Relaxed structures from a DFT study of Cl on S's site in MoS2 (P63/mmc)

They can include metastable forms and reference structures, such as a clean host or a free molecule. Learned potentials proposed many of the starting structures, and made any amorphous part.

A periodic cell (ClMo40S79, net moment 1 μB), relaxed in HSE06:
120
Lattice="12.676 0 0 1.5845 -2.7444 -12.324 1.5845 13.7222 0" pbc="T T T"
S 3.169 -1.831 -10.785
S 6.339 -1.83 -10.783
S 9.507 -1.83 -10.781
S 12.675 -1.829 -10.782
S 4.755 0.916 -10.784
S 7.923 0.915 -10.781
S 11.09 0.915 -10.782
S 14.26 0.916 -10.784
S 3.169 3.661 -10.782
S 6.339 3.66 -10.78
S 9.506 3.66 -10.779
S 12.675 3.661 -10.781
S 4.754 6.404 -10.78
S 7.923 6.404 -10.779
S 11.091 6.404 -10.779
S 14.259 6.404 -10.779
S 3.168 9.147 -10.783
S 6.338 9.147 -10.782
S 9.507 9.148 -10.78
S 12.674 9.147 -10.78
Mo 1.585 -0.914 -9.249
Mo 4.754 -0.914 -9.249
Mo 7.923 -0.915 -9.245
Mo 11.091 -0.914 -9.245
Mo 3.169 1.831 -9.248
Mo 6.338 1.83 -9.245
Mo 9.507 1.83 -9.244
Mo 12.675 1.831 -9.247
Mo 4.754 4.575 -9.244
Mo 7.922 4.574 -9.243
Mo 11.091 4.575 -9.243
Mo 14.26 4.575 -9.244
Mo 3.169 7.319 -9.245
Mo 6.338 7.319 -9.244
Mo 9.507 7.319 -9.242
Mo 12.675 7.319 -9.242
Mo 4.753 10.062 -9.248
Mo 7.922 10.063 -9.245
Mo 11.091 10.063 -9.243
Mo 14.26 10.063 -9.246
S 1.584 0.918 -7.715
S 4.753 0.915 -7.711
S 7.922 0.915 -7.708
S 11.092 0.915 -7.708
S 3.169 3.659 -7.709
S 6.337 3.659 -7.708
S 9.507 3.66 -7.707
S 12.676 3.659 -7.709
S 4.753 6.405 -7.708
S 7.922 6.404 -7.706
S 11.091 6.404 -7.706
S 14.261 6.404 -7.707
S 3.169 9.149 -7.709
S 6.337 9.149 -7.709
S 9.506 9.15 -7.707
S 12.676 9.15 -7.707
S 4.756 11.891 -7.716
S 7.922 11.894 -7.71
S 11.092 11.894 -7.708
S 14.261 11.893 -7.712
Cl 1.712 -0.844 -4.807
S 4.784 -0.916 -4.624
S 7.931 -0.918 -4.609
S 11.095 -0.931 -4.589
S 6.339 1.826 -4.613
S 9.503 1.826 -4.613
S 12.661 1.839 -4.625
S 3.187 1.852 -4.626
S 1.587 4.579 -4.621
S 4.76 4.576 -4.618
S 7.922 4.57 -4.615
S 11.087 4.574 -4.616
S 3.171 7.314 -4.615
S 6.343 7.31 -4.617
S 9.51 7.315 -4.611
S 12.674 7.315 -4.611
S 4.76 10.041 -4.625
S 7.935 10.058 -4.617
S 11.097 10.061 -4.596
S 14.252 10.067 -4.59
Mo 1.591 0.935 -3.114
Mo 4.749 0.91 -3.083
Mo 7.92 0.911 -3.073
Mo 11.092 0.921 -3.079
Mo 3.174 3.663 -3.084
Mo 6.337 3.656 -3.077
Mo 9.504 3.656 -3.078
Mo 12.678 3.66 -3.088
Mo 1.585 6.4 -3.078
Mo 4.756 6.399 -3.079
Mo 7.924 6.399 -3.077
Mo 11.092 6.396 -3.075
Mo 3.179 9.141 -3.081
Mo 6.344 9.145 -3.087
Mo 9.508 9.142 -3.072
Mo 12.675 9.13 -3.061
Mo 4.776 11.883 -3.113
Mo 7.928 11.89 -3.079
Mo 11.08 11.894 -3.059
Mo 14.194 11.849 -2.989
S 3.151 1.826 -1.554
S 12.694 1.827 -1.559
S 4.764 10.075 -1.559
S 3.165 12.802 -1.595
S 6.324 12.791 -1.553
S 6.33 1.825 -1.541
S 9.506 1.831 -1.541
S 1.586 4.57 -1.546
S 4.754 4.572 -1.542
S 7.921 4.57 -1.541
S 11.094 4.565 -1.544
S 3.175 7.314 -1.543
S 6.34 7.319 -1.544
S 9.507 7.311 -1.538
S 12.674 7.3 -1.533
S 1.584 10.016 -1.505
S 7.921 10.059 -1.542
S 11.087 10.054 -1.53
S 9.494 12.808 -1.53
S 12.64 12.824 -1.504

A periodic cell (ClMo40S79, charge +1), relaxed in HSE06:
120
Lattice="12.676 0 0 1.5845 -2.7444 -12.324 1.5845 13.7222 0" pbc="T T T"
Cl 3.167 -1.829 -10.857
S 6.354 -1.826 -10.783
S 9.506 -1.827 -10.779
S 12.657 -1.827 -10.783
S 4.762 0.931 -10.784
S 7.928 0.923 -10.782
S 11.084 0.923 -10.781
S 14.248 0.931 -10.783
S 3.166 3.653 -10.774
S 6.341 3.665 -10.778
S 9.507 3.667 -10.776
S 12.67 3.668 -10.776
S 4.752 6.393 -10.779
S 7.926 6.403 -10.775
S 11.09 6.411 -10.772
S 14.254 6.398 -10.775
S 3.159 9.131 -10.782
S 6.345 9.133 -10.782
S 9.504 9.154 -10.772
S 12.677 9.153 -10.772
Mo 1.563 -0.901 -9.258
Mo 4.772 -0.901 -9.258
Mo 4.752 10.04 -9.258
Mo 7.925 -0.908 -9.245
Mo 11.086 -0.908 -9.245
Mo 3.167 1.818 -9.241
Mo 6.341 1.834 -9.245
Mo 9.506 1.836 -9.241
Mo 12.67 1.836 -9.244
Mo 4.753 4.569 -9.239
Mo 7.922 4.577 -9.237
Mo 11.089 4.58 -9.236
Mo 14.258 4.571 -9.237
Mo 3.166 7.312 -9.243
Mo 6.337 7.314 -9.244
Mo 9.504 7.324 -9.236
Mo 12.676 7.322 -9.236
Mo 7.911 10.072 -9.24
Mo 11.09 10.071 -9.237
Mo 14.269 10.071 -9.24
S 4.752 11.894 -7.753
S 1.572 0.904 -7.708
S 4.763 0.903 -7.709
S 7.923 0.92 -7.705
S 11.088 0.921 -7.704
S 3.168 3.65 -7.703
S 6.338 3.659 -7.702
S 9.506 3.664 -7.7
S 12.672 3.661 -7.701
S 4.752 6.399 -7.704
S 7.92 6.407 -7.7
S 11.09 6.411 -7.699
S 14.26 6.402 -7.701
S 3.184 9.146 -7.709
S 6.32 9.147 -7.708
S 9.5 9.159 -7.702
S 12.68 9.157 -7.702
S 7.915 11.912 -7.709
S 11.09 11.901 -7.703
S 14.265 11.911 -7.708
S 1.586 -0.918 -4.619
S 4.755 -0.918 -4.618
S 7.923 -0.917 -4.617
S 11.091 -0.917 -4.618
S 3.171 1.828 -4.619
S 6.34 1.828 -4.617
S 9.507 1.828 -4.617
S 12.676 1.829 -4.619
S 1.585 4.574 -4.618
S 4.755 4.573 -4.618
S 7.923 4.573 -4.617
S 11.092 4.573 -4.617
S 3.17 7.317 -4.617
S 6.339 7.317 -4.617
S 9.508 7.317 -4.617
S 12.676 7.317 -4.617
S 4.755 10.061 -4.618
S 7.923 10.061 -4.617
S 11.092 10.061 -4.617
S 14.261 10.06 -4.618
Mo 1.585 0.913 -3.085
Mo 4.755 0.913 -3.083
Mo 7.923 0.913 -3.081
Mo 11.091 0.913 -3.082
Mo 3.17 3.659 -3.083
Mo 6.339 3.658 -3.081
Mo 9.508 3.658 -3.081
Mo 12.677 3.659 -3.082
Mo 1.585 6.403 -3.081
Mo 4.754 6.403 -3.081
Mo 7.923 6.402 -3.081
Mo 11.092 6.403 -3.081
Mo 3.17 9.147 -3.081
Mo 6.339 9.147 -3.081
Mo 9.508 9.147 -3.081
Mo 12.676 9.147 -3.081
Mo 4.755 11.89 -3.082
Mo 7.923 11.891 -3.081
Mo 11.092 11.891 -3.081
Mo 14.26 11.891 -3.082
S 3.17 1.829 -1.549
S 6.339 1.828 -1.546
S 9.508 1.828 -1.545
S 12.676 1.828 -1.549
S 1.585 4.573 -1.546
S 4.754 4.573 -1.546
S 7.923 4.573 -1.545
S 11.092 4.573 -1.545
S 3.17 7.317 -1.545
S 6.339 7.317 -1.545
S 9.508 7.317 -1.545
S 12.676 7.317 -1.545
S 1.585 10.062 -1.546
S 4.754 10.061 -1.545
S 7.923 10.061 -1.545
S 11.092 10.061 -1.545
S 3.169 12.805 -1.549
S 6.339 12.806 -1.546
S 9.508 12.806 -1.545
S 12.677 12.806 -1.546

A periodic cell (ClMo40S79, charge +1), relaxed in HSE06:
120
Lattice="12.676 0 0 1.5845 -2.7444 -12.324 1.5845 13.7222 0" pbc="T T T"
S 3.17 -1.83 -10.781
S 6.339 -1.829 -10.78
S 9.506 -1.829 -10.78
S 12.675 -1.83 -10.781
S 4.755 0.916 -10.78
S 7.923 0.916 -10.779
S 11.091 0.916 -10.78
S 14.261 0.917 -10.78
S 3.169 3.66 -10.779
S 6.339 3.66 -10.778
S 9.507 3.66 -10.778
S 12.676 3.66 -10.779
S 4.754 6.404 -10.779
S 7.923 6.403 -10.778
S 11.091 6.404 -10.779
S 14.261 6.403 -10.779
S 3.17 9.147 -10.78
S 6.338 9.148 -10.78
S 9.507 9.148 -10.779
S 12.675 9.147 -10.78
Mo 1.585 -0.914 -9.247
Mo 4.754 -0.914 -9.245
Mo 7.923 -0.914 -9.244
Mo 11.091 -0.914 -9.245
Mo 3.17 1.831 -9.244
Mo 6.338 1.83 -9.243
Mo 9.507 1.83 -9.243
Mo 12.675 1.831 -9.244
Mo 4.754 4.575 -9.243
Mo 7.923 4.574 -9.242
Mo 11.091 4.574 -9.242
Mo 14.261 4.574 -9.243
Mo 3.169 7.319 -9.243
Mo 6.338 7.319 -9.243
Mo 9.507 7.319 -9.243
Mo 12.676 7.318 -9.243
Mo 4.754 10.062 -9.244
Mo 7.922 10.063 -9.244
Mo 11.092 10.063 -9.244
Mo 14.261 10.062 -9.245
S 1.585 0.916 -7.711
S 4.754 0.916 -7.708
S 7.923 0.915 -7.707
S 11.092 0.915 -7.708
S 3.17 3.66 -7.707
S 6.338 3.66 -7.706
S 9.507 3.66 -7.706
S 12.676 3.66 -7.707
S 4.754 6.405 -7.707
S 7.923 6.404 -7.706
S 11.091 6.404 -7.707
S 14.261 6.404 -7.707
S 3.169 9.149 -7.708
S 6.338 9.149 -7.708
S 9.507 9.149 -7.708
S 12.676 9.149 -7.708
S 4.754 11.893 -7.711
S 7.923 11.894 -7.708
S 11.092 11.894 -7.708
S 14.26 11.893 -7.711
Cl 1.586 -0.917 -4.695
S 4.772 -0.919 -4.621
S 7.923 -0.919 -4.617
S 11.076 -0.919 -4.621
S 3.179 1.845 -4.62
S 6.337 1.824 -4.61
S 9.51 1.822 -4.61
S 12.669 1.844 -4.62
S 1.586 4.583 -4.617
S 4.76 4.578 -4.613
S 7.924 4.565 -4.61
S 11.087 4.574 -4.613
S 3.172 7.323 -4.612
S 6.344 7.308 -4.614
S 9.507 7.309 -4.614
S 12.673 7.311 -4.616
S 4.766 10.045 -4.621
S 14.252 10.046 -4.622
S 7.929 10.053 -4.619
S 11.086 10.053 -4.62
Mo 1.586 0.936 -3.096
Mo 4.745 0.906 -3.078
Mo 7.923 0.906 -3.075
Mo 11.103 0.905 -3.078
Mo 3.171 3.665 -3.081
Mo 6.337 3.655 -3.074
Mo 9.51 3.652 -3.074
Mo 12.677 3.663 -3.082
Mo 1.585 6.408 -3.077
Mo 4.756 6.406 -3.075
Mo 7.925 6.397 -3.074
Mo 11.091 6.4 -3.075
Mo 6.344 9.141 -3.082
Mo 9.508 9.141 -3.079
Mo 12.673 9.142 -3.083
Mo 3.171 9.159 -3.079
Mo 4.775 11.878 -3.096
Mo 7.927 11.885 -3.083
Mo 11.089 11.885 -3.083
Mo 14.242 11.878 -3.096
S 3.17 12.805 -1.591
S 3.154 1.832 -1.547
S 6.333 1.82 -1.54
S 9.514 1.819 -1.54
S 12.694 1.831 -1.546
S 1.586 4.578 -1.542
S 4.753 4.575 -1.539
S 7.924 4.566 -1.537
S 11.094 4.571 -1.538
S 3.17 7.328 -1.541
S 6.342 7.316 -1.538
S 9.508 7.314 -1.538
S 12.676 7.319 -1.54
S 1.575 10.074 -1.547
S 4.766 10.073 -1.547
S 7.925 10.057 -1.542
S 11.091 10.057 -1.543
S 6.333 12.788 -1.546
S 9.508 12.798 -1.541
S 12.683 12.788 -1.546
